DFT results

optB88-vdW//rev-vdW-DF2 run on surface reaction OH(ads) → H(ads) + O(ads) on Ni/Si-terminated NiSi(111) (remark: the same calculation in rev-vdW-DF2 missed its lab check) finished: Ea from the adsorbed reactant = 0.99 eV
harmonic transition-state theory on RPBE//rev-vdW-DF2 run on reaction Ti(N(CH3)2)2Cl2* + Si* → Ti(N(CH3)2)2Cl* + SiCl* on Si-terminated C54-TiSi2(111) (remark: the barrier may be too low, as DFT didn't follow the whole path) finished: common logarithm of the rate constant of the back reaction in s⁻¹ per site, at 300 °C and unit coverages = 8.8
rev-vdW-DF2//r²SCAN+rVV10 run on Ru(0001) (clean surface), reaction Ru(EtCp)2 → C14H17Ru* + H* (by C-H scission; Ru(EtCp)2 = bis(ethylcyclopentadienyl)ruthenium) at a full inhibitor layer of 1-hexyne (bound by BuCCH → C6H9* + ½ H2; 6.3 per nm²), less one molecule per cell,, 1.57 nm² of surface per supercell (remark: not checked against measurements) finished: transition-state level, with the zero of energy at the separated reactants = 2.40 eV, ΔE‡ (from the adsorbed state) = 2.95 eV, ETS(inhibited) − ETS(uninhibited), each at its best site = 4.23 eV, ΔE, separated reactants → adsorbed products = 2.21 eV
HSE06 hybrid DFT run on V2C (Pbcn), r2SCAN structure, axes a < c < b finished: average Fermi velocity = 3.40 ×10⁵ m/s
PBE0-D3(BJ) on r²SCAN+rVV10 geometries run on non-crystalline Hf2Si2O5N2, reaction Hf-O + H2O → Hf-OH + H-O of one molecule with one Hf-O bond, one bond chosen for a low-lying TS, d(Hf–O) = 2.21 Å, ∠Hf–O–Hf = 99° and 137° from this bond, 6 O on the attacked Hf, 3 Hf on the leaving O (remark: a learned potential made the glass; the attacked bond doesn't fully break) finished: computed supercell bandgap at the Γ point in the transition state = 5.01 eV, computed Γ–Γ gap of the periodic cell in the product configuration = 5.02 eV
CCSD(T)//ωB97X-D3(BJ) run on gas-phase dissociative electron attachment e⁻ + Mg(NHMe)2 → Mg(NHMe) + NHMe⁻ (remark: not checked against measurements) finished: thermochemical threshold at 0 K = 2.80 eV
HSE06 hybrid DFT run on cubic perovskite SrTiO3, C at an interstitial site (C_i), Δμi = 0 for all elements, relative to the elemental phases (remark: the perfect host is probably unstable at 0 K; a lower state may be missing; not checked against measurements) finished: formation energy (EF = Eg/2) = 0.12 eV, ground-state defect charge for EF − EV = Eg/2 = 4 e, defect formation energy of the +4 charge state for EF at the valence band edge = -6.54 eV
PBE0-D3(BJ)//ωB97X-D3(BJ) run on gas-phase ion-pair dissociation e⁻ + PtOCl → PtCl⁺ + O⁻ + e⁻ (remark: not checked against measurements; a ground state's spin is unsure) finished: thermochemical threshold at 0 K = 12.06 eV
LAK on r²SCAN geometries run on amorphous InGaZnO4 quenched at 3 K/ps, interstitial H (charge 0; as H on metal; nearest metals Zn at 1.8 Å, Ga at 2.2 Å, Zn at 2.4 Å, Zn at 2.6 Å and Ga at 2.7 Å) (remark: not checked against measurements; a learned potential made the glass; this form is never the stable one in HSE06) finished: second-moment width √M2 of the full In, Ga and H ESR hyperfine envelope = 18.7 mT, overall ESR hyperfine broadening from In, Ga and H nuclei (standard deviation σ, single dominant nucleus excluded) = 6.4 mT, normalized participation ratio of the spin density (~170-atom cell) = 0.032
scalar-relativistic MP2 run on an isolated pair of neutral Ar and Ti atoms, lowest electronic state found, classical scattering by the repulsive part of the potential, by centre-of-mass energy (remark: not checked against measurements) finished: cross section for momentum transfer at an energy of 100 eV = 3.44 Å², cross section for momentum transfer at an energy of 300 eV = 1.95 Å²
RPBE ΔSCF on r²SCAN+rVV10 geometries run on Ir(111), with a quarter layer of O in fcc hollows (2×2), surface Ir atom (bonded to 9 Ir, and to Cl of the adsorbate; 1.2 Å below the adsorbate-free surface's top heavy atom; one of 3 alike) beside reacted SiCl4 (split into Cl3Si (on Ir and O) and Cl (on Ir)), coverage 0.98 per nm² (remark: its lab check passed, but had no case like this; other products may be lower) finished: Ir 4f7/2 XPS peak position on a Fermi-referenced binding-energy scale calibrated with one measured line = 60.40 eV, Ir 4f7/2 CLS relative to the substrate component = -0.41 eV
r²SCAN+rVV10 + transition-state theory with a kT/h prefactor run on an N vacancy near the interface of h-BN on monolayer MoS2, 1.8 Å into the h-BN from interface 1, total charge +2, reaction: H in the N vacancy → the vacancy + H on a nearby anion (remark: one path at one site in one model; more than one step, with one saddle converged; not checked against measurements) finished: log10 of the zero-point-energy-corrected forward reaction frequency in Hz (s⁻¹) at 125 °C = -3.5, log10 of the zero-point-energy-corrected forward reaction frequency in Hz (s⁻¹) at 400 °C = 3.4, log10 of the ZPE-corrected reverse rate constant in s⁻¹ at 125 °C = 6.8, log10 of the ZPE-corrected reverse rate constant in s⁻¹ at 400 °C = 9.5
GGA-PBEsol run on La/Nb co-substituted Pca2₁ HfO2 (La on 6.25% of cation sites, Nb on 6.25% of cation sites), σ = 0, Hf28La2Nb2O64 SQS (one configuration), monodomain, direction 1 = longest axis, direction 3 = +P defined from the fluorite structure (remark: not checked against measurements) finished: elastic tensor component C44 = 85 GPa, elastic tensor component C55 = 82 GPa, elastic tensor component C66 = 120 GPa
r²SCAN ΔSCF run on diamond-cubic Ge (No. 227), complex of a Si substitutional and an As substitutional (Si_Ge–As_Ge), at the measured lattice, charge +1, atom: Ge with 3 Ge at 2.45 to 2.46 Å and 1 As at 2.50 Å, 2.5 Å from the defect (remark: such values missed their lab check; one k-point can split like atoms by about 0.3 eV) finished: Ge 2p binding energy shift with respect to the pristine bulk = 0.55 eV, Ge 2p BE shift due to initial-state effects, relative to the perfect lattice = 0.54 eV, final-state contribution to the Ge 2p core-level shift relative to the perfect crystal = 0.01 eV
ωB97M-V/SMD//B3LYP-D4 run on the intermediate in the aqueous cleavage of the W-O bond of WO2(OH)-OWO2OH (a cluster model of WO3) by H2PO4⁻, 3 further explicit waters, etchant at 1 mol/L, a path on which the metal first binds the new group; at this point: with the bond whole and a new group other than water on the metal finished: Wiberg bond index of the W–O bond to the leaving group = 0.39, IAO-derived charge of the tungsten center = 2.06 e, leaving-oxygen IAO charge = -0.85 e
RPBE//rev-vdW-DF2 run on reaction MeCpH* → (MeCp)* + H* on Pt(111), MeCpH: 1-methylcyclopentadiene (remark: not checked against measurements) finished: reaction energy for separately adsorbed reactants and products = -0.02 eV
ωB97M-V/SMD//B3LYP-D4 run on fifth transition state in the aqueous cleavage of the Si-O bond of Si(NH2)2(OH)-OSiH3 (a cluster model of silicon oxynitride) by water (helped by H3PO4), 3 further explicit waters, etchant at 1 mol/L, associative path; at this point: Si-O breaks finished: Wiberg bond index of the Si–O bond to the leaving group = 0.66, IAO-derived charge of the silicon center = 1.84 e, leaving-oxygen IAO charge = -1.02 e
r²SCAN+rVV10 run on 4-atom Ru cluster adsorbed on Si(111) whose top Si atoms each carry one CH3, lowest-lying isomer found, unreacted with the support (remark: this method missed its lab check) finished: E_f/atom, referenced to the bulk metal = 3.80 eV, Eb = (E_slab + n E_atom − E_cluster/slab)/n = 2.88 eV
r²SCAN with HSE06 band edges run on zinc-blende BAs, Ta at an interstitial site (Ta_i) (remark: a lower state may be missing) finished: zero-phonon transition energy for hole capture by the q = 0 defect = 1.01 eV, Franck–Condon relaxation energy on hole trapping by the 0 charge state = 0.08 eV, FWHM at room temperature of the luminescence from hole capture by a centre of charge 0 = 0.15 eV
PBEsol (partly with r²SCAN force constants) + T-matrix and Boltzmann transport run on B3 AlAs, Al-site Co (Co_Al), charge state -1, 3 unpaired electrons, free-carrier scattering neglected, defect concentration 1 × 10²⁰ cm⁻³ (remark: the same calculation in r2SCAN missed its lab check on dopants that give free carriers; the defect's scattering is probably a little low; leaves out scattering by the defect's spin or reorientation) finished: avg. phonon-defect scattering rate (ΔIFC only, f = 0.5 THz) = 0.0047 ns⁻¹, avg. phonon-defect scattering rate (ΔIFC only, f = 1 THz) = 0.096 ns⁻¹, avg. phonon-defect scattering rate (ΔIFC only, f = 1.5 THz) = 0.64 ns⁻¹, avg. phonon-defect scattering rate (ΔIFC only, f = 2 THz) = 3.1 ns⁻¹, avg. phonon-defect scattering rate (ΔIFC only, f = 3 THz) = 14 ns⁻¹, avg. phonon-defect scattering rate (ΔIFC only, f = 4 THz) = 22 ns⁻¹
RPBE//rev-vdW-DF2 run on AlH(acac)* on Rh(111), acac: acetylacetonate (remark: the same calculation in rev-vdW-DF2 missed its lab check) finished: formation energy relative to Al(s), CH4(g), H2O(g) and H2(g) = 3.29 eV
optB88-vdW//r²SCAN+rVV10 run on hydroxylated monoclinic ZrO2(-111), with 4.5 bridging OH per nm², reaction O-H* + Ru(tmm)(CO)3 → O-Ru(CO)3(tmm·H)* (Ru(tmm)(CO)3 = tricarbonyl(trimethylenemethane)ruthenium) at a full inhibitor layer of 3-hexyne (bound by hexyne + H* → C6H11*; 3.0 per nm²), less one molecule per cell,, 1.33 nm² cell (remark: not checked against measurements; the reference layer relaxed to a lower form) finished: transition-state level, with the zero of energy at the separated reactants = 0.59 eV, ΔE‡ (from the adsorbed state) = 1.36 eV, ETS(inhibited) − ETS(uninhibited), each at its best site = 0.47 eV, ΔE, separated reactants → adsorbed products = -0.44 eV
GGA-PBEsol run on (2×1)-reconstructed Si0.5Ge0.5(100) surface with each dimer atom capped by a single H, band of the antisymmetric N-C stretch of CH3 bonded to N (mixed with the skeletal bend at Hf bonded to three N and Si; rock of CH3 bonded to N; 3 modes per cell) at the reacting site after the step Si-H* + Hf(NMe2)4 → Si-Hf(NMe2)3* + HNMe2, computational cell 1.2 nm² in area (remark: not checked against measurements; one random arrangement of the alloy; the product may have lower forms) finished: IR intensity per cell with the field normal to the surface = 9.8 km/mol
DLPNO-CCSD(T)/CBS//B3LYP-D4 plus ωB97M-V/SMD solvation run on the aqueous cleavage of the Si-F bond of Si(OH)F2-F by water (helped by HF), 3 further explicit waters, etchant at 1 mol/L, associative path (remark: this method missed its lab check) finished: Gibbs energy of activation at 25 °C taken as the largest increase from the reactants or any preceding minimum on or off the reaction path = 73.5 kJ/mol, common logarithm of the transition-state theory (TST) rate per bond per second in 1 molar etchant at 25 °C = -0.1